Simulation summary

rock-salt ZnO, (110)-plane biaxial strain: -0.75% by PBEsol on HSE06 bands + SOC => spherically averaged electron mobility μn (300 K) 422.7 cm²/Vs, electron mobility (strain-plane average, 300 K) 424.3 cm²/Vs, 300 K electron mobility, perpendicular to the plane of strain 419.5 cm²/Vs [measured: ZnO (phase not stated): electron mobility = 205 cm²/(V s) (single crystal, 1e+17 carriers per cm³, 298 K, Hall mobility, n-type, gas-phase grown, approximate carrier density)]
Ra4SrO5 [I4/m] by DFT (PBEsol) => formation energy per atom -2.42 eV atom⁻¹